Within r2SCAN+rVV10 with HSE06 band edges, a PtAl(100) contact on K2Te(111) (remark: this method failed a lab check: a barrier's change between two metals on one substrate) is found to have a φBn of 0.700 eV and a φBp of 2.08 eV.

Within r2SCAN+rVV10 with HSE06 band edges, 1L-WS2 contacted by VSe2 (remark: this method failed a lab check: a barrier's change between two contacts, against spectra) is found to have a φBn of 1.31 eV and a φBp of 0.755 eV.

the interface between Ti5Si3 and BeTe(110) was studied in r2SCAN with HSE06 band edges (remark: this method failed a lab check: a barrier's change between two contacts on one III–V crystal; this method failed a lab check: a barrier's change between two nitrides or other such compounds on Si or Ge), where its φBn equals 1.34 eV and its φBp equals 1.06 eV.

Within r2SCAN+rVV10 with HSE06 band edges, a Hf5Te4(100) contact on cubic C(111), lattice match 4 (remark: this method failed a lab check: a barrier's change between two metals on one substrate) is found to have a φBn of 4.10 eV and a φBp of 1.21 eV.

an In(101) contact on K2Te(111) was studied in r2SCAN+rVV10 with HSE06 band edges (remark: this method failed a lab check: a barrier's change between two metals on one substrate), where its φBn equals 0.851 eV and its φBp equals 1.93 eV.

Within r2SCAN+rVV10 with HSE06 band edges, P21/m Ir4Si5(100) on Fm-3m ZrO2(111) (remark: this method failed a lab check: a barrier's change between two metals on one substrate) is found to have a φBn of 0.836 eV and a φBp of 4.16 eV.

Within r2SCAN+rVV10 with HSE06 band edges, Im-3m Fe(110) on F-43m BAs(110) (remark: this method failed a lab check: a barrier's change between two metals on one substrate) is found to have a φBn of 1.12 eV and a φBp of 0.636 eV.

the interface between LaSi and Ge(110) was studied in r2SCAN with HSE06 band edges, where its φBn equals 0.594 eV and its φBp equals 0.0588 eV.

Within r2SCAN+rVV10 with HSE06 band edges, an Au(111) contact on K2Te(111) (remark: this method failed a lab check: a barrier's change between two metals on one substrate) is found to have a φBn of 1.19 eV and a φBp of 1.60 eV.

Within r2SCAN+rVV10 with HSE06 band edges, monolayer WS2 on TiTe2 (remark: this method failed a lab check: a barrier's change between two contacts, against spectra) is found to have a φBn of 1.16 eV and a φBp of 0.909 eV.

Within r2SCAN with HSE06 band edges, the interface between Pt2Ge and CdSe(0001) (remark: this method failed a lab check: a barrier's change between two contacts on one III–V crystal; this method failed a lab check: a barrier's change between two nitrides or other such compounds on Si or Ge) is found to have a φBn of 0.202 eV and a φBp of 1.21 eV.

Within r2SCAN with hybrid band edges, amorphous Ga0.8Zr0.2O1.6 on GaN (remark: a learned potential made the glass; this method failed a lab check: barrier for electrons) is found to have a conduction band offset (Ga0.8Zr0.2O1.6 relative to GaN) of 0.694 eV.

Within r2SCAN+rVV10 with HSE06 band edges, a CuSe2(010) contact on SnSe(100) [Pnma] (remark: this method failed a lab check: a barrier's change between two metals on one substrate) is found to have a φBn of 0.898 eV and a φBp of 0.0849 eV.

Within r2SCAN+rVV10 with HSE06 band edges, Fm-3m Ag(111) on Fm-3m BaF2(111) (remark: this method failed a lab check: a barrier's change between two metals on one substrate) is found to have a φBn of 3.37 eV and a φBp of 5.47 eV.

Within r2SCAN+rVV10 with HSE06 band edges, the Pd(001)–ZnGa2O4(001) (spinel structure) interface is found to have a φBn of 1.80 eV.

Within r2SCAN+rVV10 with HSE06 band edges, Fm-3m Ir(111) on Fm-3m CaO(100) (remark: this method failed a lab check: a barrier's change between two metals on one substrate) is found to have a φBn of 2.81 eV and a φBp of 2.50 eV.

Within r2SCAN+rVV10 with HSE06 band edges, a LaH2(110) contact on MgO(100), lattice match 2 (remark: this method failed a lab check: a barrier's change between two metals on one substrate) is found to have a φBn of 2.18 eV and a φBp of 4.51 eV.

Fm-3m TaN(100) on Fm-3m SrO(100) was studied in r2SCAN+rVV10 with HSE06 band edges (remark: this method failed a lab check: a barrier's change between two metals on one substrate), where its φBn equals 0.826 eV and its φBp equals 3.95 eV.

Within r2SCAN+rVV10 with HSE06 band edges, a TmTl(100) contact on BaZrO3(100) (remark: this method failed a lab check: a barrier's change between two metals on one substrate; 4f levels left out) is found to have a φBn of 0.350 eV and a φBp of 4.33 eV.

Within r2SCAN with HSE06 band edges, the interface between Y3Si5 and Ga2AsSb(110) (remark: this method failed a lab check: a barrier's change between two contacts on one III–V crystal; this method failed a lab check: a barrier's change between two nitrides or other such compounds on Si or Ge) is found to have a φBn of 0.0717 eV and a φBp of 0.340 eV.

Within r2SCAN+rVV10 with HSE06 band edges, a TaC(100) contact on ZnSb2O6(100) (remark: this method failed a lab check: a barrier's change between two metals on one substrate) is found to have a φBn of -0.339 eV and a φBp of 3.15 eV.

a TaN(10-10) [P-62m] contact on BaF2(111) was studied in r2SCAN+rVV10 with HSE06 band edges (remark: this method failed a lab check: a barrier's change between two metals on one substrate), where its φBn equals 2.18 eV and its φBp equals 6.65 eV.

Within r2SCAN+rVV10 with HSE06 band edges, a LaRh(010) contact on Cs2ZrCl6(110) (remark: this method failed a lab check: a barrier's change between two metals on one substrate) is found to have a φBn of 0.396 eV and a φBp of 4.53 eV.

Within r2SCAN+rVV10 with HSE06 band edges, Fm-3m Ag(110) on Cmc21 BaMgF4(010), fit 2 (remark: this method failed a lab check: a barrier's change between two metals on one substrate) is found to have a φBn of 2.88 eV and a φBp of 6.58 eV.